| crystal | symmetry | case | theory | remark | result |
|---|---|---|---|---|---|
| N8Si3Zr3 | R3 | [0001] axis strained uniaxially by +1.6% | PBE | - | energy relative to the unstrained structure 2.773 meV atom⁻¹; uniaxial stress (+ tensile, − compressive) 4.710 GPa |
| ordered Mg0.25Zn0.75O | P3m1 | -0.5% (0001) biaxial strain | PBE | - | min. optical phonon freq. at Γ (imag. as negative) 73.44 1/cm |
| MnCo4Ni3 | P-4m2 | +1% uniaxial strain along [001] | MEAM (force field) | - | cell volume per atom 11.2 Å³/atom |
| BGaP2 | R3m | +1.6% (0001) biaxial strain | PBE+D3 | without LO-TO splitting | highest-frequency Γ mode without LO–TO splitting 721 1/cm |
| wurtzite AlAs | P6_3mc | +3.6% (10-10) biaxial strain | PBEsol | - | energy relative to the unstrained structure 26.19 meV atom⁻¹; mean in-plane stress (negative in compression) 4.851 GPa |
| La2LuO6Y | Pm | - | PBE | - | E_f -3.49 eV per atom |
| AgLiSn2 | P-3m1 | with the lattice vectors of LiCuSn2 | LAK | - | calculated energy band gap 0.00 eV |
| ordered W0.5Mo0.5Si2 | C2/m | +2.25% (001) biaxial strain | MACE-MPA-0 (machine-learned potential) | - | cell volume per atom 14.0 Å³/atom |
| Ge2As2Te5 | P-3m1 | +0.5% uniaxial strain along [11-20] | rev-vdW-DF2 | - | cell volume per atom 27.7 Å³/atom |
| TiWSi4 | F222 | - | PBE | doubtful: it includes the strain energy of another functional's geometry | E_f -0.41 eV per atom |
| LuTe2Tl | I4/mcm | - | WC | doubtful: it includes the strain energy of another functional's geometry | E_f -0.77 eV per atom |
| Ge3Si7Sn2 | Cm | [001] axis strained uniaxially by +1.5% | r2SCAN | - | cell volume per atom 23.0 Å³/atom |